DFT results

* Bi15Sc16RhO48 in R3: r2SCAN density 7.24 g/cm³, cohesive energy 5.52 eV/atom
* Ga4V2O9 in C2/m: r²SCAN+U density 5.40 g/cm³, energy above competing phases 5 meV/atom
* Cs2NaAlP2 in Ibam: r²SCAN+rVV10 density 3.68 g/cm³, energy above competing phases -70 meV/atom, cohesive energy 2.99 eV/atom
* HfAu2 in I4/mmm: r2SCAN density 17.35 g/cm³, energy above competing phases -42 meV/atom, cohesive energy 5.01 eV/atom, states at Fermi level 0.37 per eV per atom
* Zr4CN in I41md: r2SCAN density 6.50 g/cm³, energy above competing phases 33 meV/atom, cohesive energy 6.90 eV/atom, states at Fermi level 0.62 per eV per atom
* Ti5MoN6 in P3112: r2SCAN density 6.07 g/cm³, energy above competing phases 33 meV/atom, cohesive energy 6.49 eV/atom, states at Fermi level 0.45 per eV per atom
* Ho4Pd10In21 in C2/m: r2SCAN density 9.40 g/cm³, energy above competing phases 8 meV/atom, states at Fermi level 0.30 per eV per atom
* Sr2Mg12Pt7 in P-6: r2SCAN density 7.24 g/cm³, energy above competing phases -4 meV/atom, cohesive energy 3.80 eV/atom, states at Fermi level 0.33 per eV per atom
* Sr2PdTl3 in Cm: r2SCAN density 8.66 g/cm³, energy above competing phases 8 meV/atom, cohesive energy 2.83 eV/atom, states at Fermi level 0.34 per eV per atom
* BiHg4Se2Cl5 in P21/c: r²SCAN+rVV10 density 6.47 g/cm³, energy above competing phases -3 meV/atom, cohesive energy 2.22 eV/atom
* Mo3ReSb4O4F36 in P1: r²SCAN+rVV10 density 4.19 g/cm³, energy above competing phases 12 meV/atom, cohesive energy 4.17 eV/atom
* alpha-La2W2O9: r²SCAN+rVV10 density 7.59 g/cm³, energy above competing phases 6 meV/atom, cohesive energy 6.99 eV/atom
* FeCoSn2 in P2/m: r2SCAN density 8.26 g/cm³, energy above competing phases 178 meV/atom, cohesive energy 3.91 eV/atom, states at Fermi level 0.38 per eV per atom
* β-magnesium molybdate: r2SCAN density 3.81 g/cm³, energy above competing phases -46 meV/atom, cohesive energy 5.61 eV/atom
* LiNb18Ga11 in C2: r2SCAN density 8.12 g/cm³, energy above competing phases 47 meV/atom, cohesive energy 5.32 eV/atom, states at Fermi level 0.41 per eV per atom
* Hg2CdSe3 in Cc: r²SCAN+rVV10 density 7.21 g/cm³, energy above competing phases 20 meV/atom, cohesive energy 2.21 eV/atom, states at Fermi level 0.00 per eV per atom
* W5Si3 in I4/mcm: r2SCAN density 14.58 g/cm³, energy above competing phases 20 meV/atom, cohesive energy 6.89 eV/atom, states at Fermi level 0.46 per eV per atom; vs observed: density = 14.4 g/cm³ (298 K)
* Ce2Co3Ru in R-3m: r2SCAN density 9.60 g/cm³, energy above competing phases 45 meV/atom, cohesive energy 4.92 eV/atom, states at Fermi level 1.03 per eV per atom
* Mg7Al22O40 in Cm: r2SCAN density 3.61 g/cm³, energy above competing phases 41 meV/atom, cohesive energy 6.19 eV/atom
* RhSb16Si16Te47 in P1: r²SCAN+rVV10 density 5.55 g/cm³, energy above competing phases 32 meV/atom, cohesive energy 3.19 eV/atom, states at Fermi level 0.11 per eV per atom
* MgTaPt6 in P4/mmm: r2SCAN density 18.57 g/cm³, energy above competing phases -34 meV/atom, cohesive energy 6.24 eV/atom, states at Fermi level 0.48 per eV per atom
* LaV47N24 in Cm: r2SCAN density 6.27 g/cm³, energy above competing phases 68 meV/atom, cohesive energy 5.72 eV/atom, states at Fermi level 0.53 per eV per atom
* Ba8Sr23CaO32 in P4/mmm: PBE0 density 5.25 g/cm³, energy above competing phases 47 meV/atom
* cubic scandium(III) nitride: r²SCAN+rVV10 density 4.33 g/cm³, energy above competing phases -289 meV/atom, cohesive energy 6.76 eV/atom; vs observed: density = 4.21 g/cm³ (cubic, theoretical density), cohesive energy = 6.7 eV per atom (rock-salt)